Formula  Space group  Method  Remark  Result
Y₆P₃TeS₂  C2/m  DFT (LDA)  -  near-Fermi-level density of states (DOS, window half-width ≈ 0.4 eV) 0.345 states/eV per atom
Ba₂AlNbO₆ (barium aluminum niobate)  Fm-3m  DFT-PBEsol  -  calculated energy band gap 3.09 eV
ordered Ba₀.₁₂₅Sr₀.₈₇₅Si₂  Pm  DFT-r2SCAN  doubtful  static dielectric constant ε_0 18.6
Ag₃Te₂  P4mm  optB88-vdW  -  E_form -0.04 eV per atom